Computed values

When neutral interstitial phosphorus in tetragonal Pd₅InP (P4/mmm) (supercell of 28 atoms) is calculated with WC, the average DOS within approximately ±0.4 eV of the Fermi level is 0.390 states/eV per atom.

When the (11-20) surface of MgNiO2 (R-3m) (8.9 Å film) is calculated with rigid-ion Morse (force field), the surface formation energy is 2.04 J m⁻².

When Ga2AsSb (Pmc21) is calculated with MACE-MPA-0+D3(BJ) (machine-learned potential), the shear modulus (VRH average) is 30.66 GPa, the VRH-averaged elastic modulus E is 78.76 GPa, the νH is 0.284, the estimated Vickers hardness (empirical correlation) is 4.630 GPa, the speed of sound (longitudinal, polycrystalline) is 4.329 km s⁻¹ and the polycrystalline shear wave velocity is 2.376 km s⁻¹.

We ran PBE on cubic Si₃C₅ (P-43m) (remark: doubtful: it includes the strain energy of another functional's geometry) and found that its mixing energy relative to C and Si in the Fd-3m structure is 151.3 meV/atom.

We ran rigid-ion Morse (force field) on orthorhombic MgGe₂O₅ (Cmcm) and found that its shear modulus (VRH average) is 87.59 GPa, its VRH-averaged elastic modulus E is 226.4 GPa, its νH is 0.292, its speed of sound (longitudinal, polycrystalline) is 7.874 km s⁻¹, its polycrystalline shear wave velocity is 4.266 km s⁻¹ and its Debye characteristic temperature from elastic data is 641.9 K.

We ran PBE+D3(BJ) on hexagonal H₂CdO₂ and found that its unit cell dimension a is 3.553 Å, its unit-cell edge length c is 4.584 Å, its crystallographic density Dx is 4.852 g/cm³, its average distance from each atom to its closest neighbor is 1.247 Å and its avg. distance from Cd to its 6 NNs is 2.331 Å. In the lab, it shows a = 3.48, c = 4.67 Å (CdI2 type) and a density of 4.79 g/cm³ (hexagonal).

When Co substituting for Ni in MoNiSi (F-43m) (12.5% Co) is calculated with PBE, the unit cell dimension a is 5.596 Å, the mean dopant-site bond length (CN = 8) is 2.408 Å and the lattice volume change on a per-atom basis is -0.351 %.

When cubic LiMg₃ (Fm-3m) is calculated with LDA, the incompressibility is 34 GPa.

When Pt substituting for Ni in NiIn2 (I4/mcm) (1 in 8) is calculated with PBEsol, the unit cell dimension a is 6.422 Å, the unit-cell edge length c is 5.327 Å, the mean dopant-site bond length (CN = 10) is 2.770 Å and the lattice volume change on a per-atom basis is 1.313 %.

When a neutral Os-on-Mo antisite in A15 Mo3Os (Pm-3n) (32-atom cell, Mo-rich) is calculated with r2SCAN, the formation energy E_f is 0.30 eV.

We ran PBE on rock-salt NaBr (Fm-3m) and found that its unit cell dimension a is 6.031 Å. As measured, it has a = 5.94 Å (NaCl structure, x-ray diffraction).

When cubic Mg₃ZnSeS₃ (Pm-3m) is calculated with PBEsol, the incompressibility is 79 GPa.

We ran HSE06 on rhombohedral KScO₂ (R-3m) and found that its calculated bandgap is 5.37 eV.

We ran LDA on a nanosheet of monoclinic YCBr (C2/m) (2-layer) and found that its electron work function is 4.94 eV.

We ran HSE06@PBE on a (001)-oriented surface of monoclinic LuTaO₄ (P2/c) (d_slab = 10.5 Å) and found that its EA is 2.49 eV.

When the (100) surface of CuSeS (Pca21) (12.0 Å film) is calculated with WC, the average DOS within approximately ±0.2 eV of the Fermi level is 0.556 states/eV per atom.

When a (11-20)-oriented surface of rhombohedral AuGaPAs (R3m) (d_slab = 3.9 Å) is calculated with PBE, the electron work function is 5.14 eV.

We ran PBE on a (100)-oriented surface of tetragonal SnO₂ (I4/m) (d_slab = 10.8 Å) and found that its calculated smallest direct gap is 1.077 eV. Experiment gives SnO2 (P42/mnm) a band gap of 3.5 eV (n-type electrode).

When rhombohedral HfSiC₂ (R3m) is calculated with PBEsol, the lowest Γ-point phonon frequency excluding acoustic modes (imaginary reported as negative) is 125.4 cm-1.

We ran Stillinger-Weber (force field) on a nanosheet of WMoTe₂S₂ and found that its enthalpy of mixing from the two-dimensional end members WMoTe₄ and WMoS₄ of the same structure type is 67.58 meV/atom.

When the (11-20) surface of Ga2AlP2Sb (P3m1) (4.1 Å film) is calculated with PBE, the calculated bandgap is 1.73 eV.

When a (11-20)-oriented surface of trigonal CdHgTe₂ (P3m1) (d_slab = 9.4 Å) is calculated with PW91, the ionization potential (IP) is 5.26 eV.

When a nanosheet of tetradymite-type Sb₂SeTe₂ (1L nanosheet) is calculated with PBE+D3(BJ), the ionization potential (IP) is 4.86 eV.

When a (0001)-oriented surface of hexagonal K₃P (P6₃/mmc) (d_slab = 10.1 Å) is calculated with PBE+D3 (remark: doubtful: it includes the strain energy of another functional's geometry), the surface formation energy is 0.32 J m⁻².

We ran LAK on a nickel dopant on a copper site in hexagonal SrCuP (P6₃/mmc) (12.5% Ni-doped) and found that its average DOS within approximately ±0.4 eV of the Fermi level is 0.151 states/eV per atom.

When monoclinic Sc₃HfZr₂FeTe₂ (Pm) is calculated with MACE-MPA-0 (machine-learned potential), the polycrystalline shear wave velocity is 2.319 km s⁻¹ and the Debye characteristic temperature from elastic data is 277.0 K.

We ran HSE06@PBE on a (110)-oriented surface of ordered chalcopyrite ZnSnP₂ (d_slab = 8.0 Å) and found that its calculated smallest direct gap is 1.777 eV. In experiments on bulk ZnSnP2 (I-42d), the band gap is 1.66 eV.

We ran PET-MAD-S 1.6 (machine-learned potential) on orthorhombic Cu2GeSe3 (Imm2) and found that its E_form is -0.29 eV/atom. As measured, it has a formation enthalpy of -173.9 kJ/mol, or -0.3004 eV/atom (298 K, EMF).

When a zirconium dopant on a tantalum site in orthorhombic Ta₂NbCN₂ (Amm2) (25% Zr-doped) is calculated with WC, the average DOS within approximately ±0.4 eV of the Fermi level is 0.336 states/eV per atom.

When a sheet of In6Te3SeS2 is calculated with LAK (remark: doubtful: it includes the strain energy of another functional's geometry), the E_form is -0.61 eV/atom.

We ran PBEsol on a (110)-oriented surface of chalcopyrite CuInTe₂ (d_slab = 6.7 Å) and found that its EA is 4.39 eV.

We ran r2SCAN on a (100)-oriented surface of orthorhombic TaNbAsP (Imm2) (d_slab = 6.7 Å) and found that its electron work function is 4.75 eV.